We ran ωB97X-D3(BJ) on gaseous Al(OAc)2⁻ (singlet, rearranged, anion of: bis(acetato)aluminium) and found that its minimum interatomic separation between Al and O is 1.841 angstrom.

When gaseous [Al(OH)3]2 is calculated with PBE0-D3(BJ), the shortest Al–O bond distance between the central atom and a ligand is 1.698 angstrom, the longest center-to-ligand Al-O distance is 1.839 angstrom, the IAO charge on the central Al is 1.47 e, the Bader partial charge on the Al centre is 2.55 e and the intramolecular distance between the two central atoms is 2.794 angstrom.

We ran r²SCAN on Al2O3 (space group R-3c) (corundum-type structure, in shear on (0001) along [1-100], other stresses relaxed) and found that its minimum Al–O distance at maximum stress among atoms that are neighbors in the unstrained crystal is 1.81 angstrom and its largest separation of initially neighbouring aluminum and oxygen atoms at the highest stress reached is 2.32 angstrom.